DFT results

compound	method	base-10 logarithm of the per-site forward rate constant in s⁻¹ at 200 °C and unit coverages	base-10 logarithm of the per-site forward rate constant in s⁻¹ at 300 °C and unit coverages	base-10 logarithm of the per-site forward rate constant in s⁻¹ at 400 °C and unit coverages	log10 kb (s⁻¹ per site, unit coverages) at 300 °C
cyclo[CCHCH(O)CHCH]* + O* → cyclo[CCCH(O)CHCH]* + OH* on Mo(321)	harmonic transition-state theory on RPBE//rev-vdW-DF2	-0.8	1.7	3.5	-1.6